Cr2 Te3 in P-31c, +3% biaxial strain in the (0001) plane / DFT-PBEsol / strain perpendicular to the (0001) plane: -2.701 %
HfZr2SiO8 in Pmm2, on the lattice of HfZr2TiO8 / DFT-PBE / calculated band gap: 1.25 eV